DFT results

Ni$_{2}$Al$_{3}$ (P$\bar{3}$m1, trigonal), Cd impurity, rich limits set by the pure elements or spontaneous vacancies, ignoring other compounds / PBEsol on r²SCAN geometries (remark: the same calculation in r2SCAN missed its lab check; this route is in doubt) / equilibrium activation energy Q for diffusion via Ni vacancies in the Ni-rich limit, measured from its lowest-energy site 6.43 eV / activation energy for Al-vacancy-mediated diffusion at equilibrium under Ni-rich conditions, referenced to the most stable site 2.69 eV / activation energy for Ni-vacancy-mediated diffusion at equilibrium under Al-rich conditions, referenced to the most stable site 2.72 eV / equilibrium activation energy Q for diffusion via Al vacancies in the Al-rich limit, measured from its lowest-energy site 4.16 eV
trinickel silicide (Ni$_{3}$Si) (Pm$\bar{3}$m, cubic), Bi impurity, rich limits set by the pure elements or spontaneous vacancies, ignoring other compounds / RPBE on r²SCAN geometries (remark: the same calculation in r2SCAN missed its lab check; this route is in doubt) / equilibrium activation energy Q for diffusion via Ni vacancies in the Ni-rich limit, measured from its lowest-energy site 4.36 eV / activation energy for Ni-vacancy-mediated diffusion at equilibrium under Si-rich conditions, referenced to the most stable site 1.52 eV